Task: estimate the HSE03 result for orthorhombic UAu2Al2 (Cmme) (remark: not the ground state).
Answer: net magnetic moment μ 0.63 μB/atom

Task: estimate the GGA-PBEsol result for tetragonal Ba2LiAg3In3Ge (P-4m2) (remark: doubtful: the cell and its end members may not have kept one structure).
Answer: formation energy referenced to the P-4m2 phases of Ba2LiAg3In4 and Ba2LiAg3Ge4 27.88 meV atom⁻¹

Task: estimate the GGA-PBEsol result for a molybdenum dopant on a vanadium site (site 2 of 2) in C14 ZrV2 (1 in 24).
Answer: average DOS within approximately ±0.4 eV of the Fermi level 1.508 states/eV per atom

Task: estimate the WC result for the (001) surface of PdHg (P213) (13.0 Å film).
Answer: calculated band gap 0.00 eV

Task: estimate the HSE result for the (11-20) surface plane of rhombohedral SrCu3 (R-3m) (8.3 Å film) (remark: doubtful: it includes the strain energy of another functional's geometry).
Answer: E_surf 0.87 J m-2

Q: What does GGA-PBEsol give for rhombohedral Cr2GaN (R3m)?
A: The net magnetic moment μ is 0.15 μB/atom.

Q: What does r²SCAN give for a palladium dopant on a copper site in delafossite CuInO2 (1 in 7)?
A: The total magnetization of the cell is 1 Bohr magnetons and the largest atomic spin magnetic moment is 0.538 Bohr magnetons.

Q: What does PET-MAD-S 1.6 (machine-learned potential) give for monoclinic GaAlAsSb (Cm)?
A: The minimum optical phonon frequency ω_min at the Γ point (imaginary modes negative) is 39.04 cm-1.

Q: What does r²SCAN+SOC give for a neutral C vacancy in Ta2PdC (R-3m) (28-atom cell)?
A: The average DOS within approximately ±0.4 eV of the Fermi level is 0.548 states/eV per atom.

Q: What does HSE03 give for the (11-20) surface plane of hexagonal IrCo2Ni (P-6m2) (6.5 Å film)?
A: The calculated band gap is 0.00 eV.

Q: What does GGA-PBEsol give for tetragonal Ga4PBi2Sb (P-42m)?
A: The mean atomic volume is 27.6 A^3/atom.

Task: estimate the LDA result for an atomically thin sheet of trigonal PoSbBr (P3m1) (3 layers) (remark: doubtful).
Answer: work function φ 6.68 eV

Task: estimate the HSE result for neutral antisite antimony on the cadmium sublattice in orthorhombic Ca2CdSbBi (Cmc2_1) (30-atom cell, from the pure elements) (remark: doubtful: it includes the strain energy of another functional's geometry).
Answer: energy of formation 1.85 eV

Task: estimate the r²SCAN+rVV10 result for cubic NiBiSe (P2_13).
Answer: average DOS within approximately ±0.4 eV of the Fermi level 0.473 states/eV per atom

Q: What does HISS give for the (11-20) surface plane of rhombohedral Sr2AsCl (R-3m) (4.5 Å film)?
A: The ionization energy is 4.01 eV.

Task: estimate the HSE result for monoclinic SrCoTeO5 (C2/c).
Answer: net magnetic moment μ 0.38 μB/atom

Task: estimate the r²SCAN result for Ba substituting for Rb in Rb2PdH6 (Fm-3m) (1 in 8).
Answer: calculated maximum bandgap in the neighbourhood of the Fermi energy 3.586 eV and calculated ε(lowest unoccupied) − ε(highest occupied) 0.000 eV

Q: What does HSE06+D3 give for an atomically thin sheet of tetragonal ZrOTe (P4/nmm) (2 layers)?
A: The electron affinity χ is 4.24 eV.

Task: estimate the HSE result for a (100) film of SrAg2GaS4 (about 10 Å thick (on the ordered crystal's own axes), with O for the outermost S).
Answer: work function φ 5.49 eV

Task: estimate the r²SCAN-L result for In substituting for Ag in Ba3Pd7Ag2 (C2/m) (1 in 6) (remark: doubtful: it includes the strain energy of another functional's geometry).
Answer: substitutional energy -0.61 eV

Q: What does SevenNet-l3i5+D3(BJ) (machine-learned potential) give for neutral antisite aluminum on the indium sublattice (site 2 of 2) in monoclinic In2Al3BAs6 (Cm) (36-atom cell, from the pure elements)?
A: The energy of formation is -0.61 eV.

Q: What does HSE give for a neutral niobium vacancy in tetragonal NbCo4Al5 (P4/mmm) (40-atom cell)?
A: The average DOS within approximately ±0.4 eV of the Fermi level is 0.245 states/eV per atom.

Task: estimate the SevenNet-l3i5 (machine-learned potential) result for a gold dopant on a silver site in cubic AgCu2 (Fd-3m) (1 in 8).
Answer: substitutional energy -0.16 eV

Task: estimate the HSE12s result for the (110) surface plane of cubic CoFe (Pm-3m) (7.9 Å film).
Answer: net magnetic moment μ 2.50 μB/atom